DFT results

Q: What does RPBE give for tantalum at a substitutional site (Ta$_{\mathrm{Ag}}$) in fcc Ag (remark: the same calculation in PBEsol missed its lab check)?
A: The isotropic elastic dipole (positive for lattice expansion) is -0.9 eV.

Task: estimate the GGA-PBEsol result for manganese on the aluminum site (Mn$_{\mathrm{Al}}$) in CsCl-type NiAl (remark: not checked against measurements).
Answer: isotropic elastic dipole (positive for lattice expansion) -0.2 eV

Q: What does GGA-PBEsol give for ruthenium on the titanium site (Ru$_{\mathrm{Ti}}$) in osbornite (TiN) (remark: not checked against measurements)?
A: The isotropic elastic dipole (positive for lattice expansion) is 1.1 eV.

Task: estimate the GGA-PBEsol result for a hafnium interstitial (Hf$_{\mathrm{i}}$) in diamond cubic Si (most stable configuration on the diffusion path) (remark: the same calculation in r2SCAN missed its lab check).
Answer: diagonal component of the isotropic elastic dipole tensor, P$_{11}$ = P$_{22}$ = P$_{33}$ (charge state +1, E$_{F}$ at VBM, positive for lattice expansion) 7.1 eV

Q: What does r2SCAN meta-GGA give for magnesium at a substitutional site (Mg$_{\mathrm{W}}$) in alpha-W (remark: the same calculation in PBEsol missed its lab check)?
A: The isotropic elastic dipole (positive for lattice expansion) is 0.7 eV.

Q: What does HSE06 hybrid DFT give for silver on the silicon site (Ag$_{\mathrm{Si}}$) in zinc-blende Si$_{0.5}$Ge$_{0.5}$ (ordered alloy, ground-state structure in each charge state) (remark: the spin is unsure; not checked against measurements)?
A: The one third of the trace of the isotropic elastic dipole tensor, Tr(P)/3, in the 0 charge state (positive if the defect expands the lattice) is 4.1 eV.

Task: estimate the DD-r2SCAN result for manganese on the magnesium site (Mn$_{\mathrm{Mg}}$) in B1 MgO (energetically preferred configuration in each charge state) (remark: the supercell may bias an open shell's anisotropy; not checked against measurements).
Answer: one third of the trace of the isotropic elastic dipole tensor, Tr(P)/3, in the 0 charge state (positive if the defect expands the lattice) 4.4 eV

Q: What does GGA-PBEsol give for vanadium at a substitutional site in body-centered cubic Mo (remark: this method missed its lab check)?
A: The isotropic elastic dipole (positive for lattice expansion) is -4.2 eV.